Within DFT-r2SCAN, Ga5Al4 (space group #139) is found to have a number of electrons in occupied 4s states per Ga atom of 1.2, an occupied Ga 4s band centre relative to EF of -5.47 eV, a number of electrons in occupied 4p states per Ga atom of 1.9, an occupied Ga 4p band centre relative to EF of -4.54 eV, a number of electrons in occupied 3p states per Al atom of 1.9 and an occupied Al 3p band centre relative to EF of -4.80 eV.